At the r2SCAN level, Ca2 Ga1 S5 Sc1 [Cmc21] (remark: without LO-TO splitting) shows a top optical phonon of 422 cm-1. At the r2SCAN level, Mg1 O6 Rh2 Ru1 [R3] (remark: without LO-TO splitting) shows a top optical phonon of 638 cm-1.